Calculated properties

| crystal | space group | theory | result |
|---|---|---|---|
| BaMo$_{2}$O$_{2}$(P$_{2}$O$_{7}$)$_{2}$ | No. 14 | r2SCAN+U | mean Bader basin volume V$_{Bader}$ of Ba 25.7 Å³; mean Bader basin volume V$_{Bader}$ of Mo 10.0 Å³; mean Bader basin volume V$_{Bader}$ of P 2.8 Å³; mean Bader basin volume V$_{Bader}$ of O 15.6 Å³ |
| K2UPuO6 | Fm-3m | r2SCAN+U | μ_U 0.04 Bohr magnetons; μ_Pu 3.54 Bohr magnetons |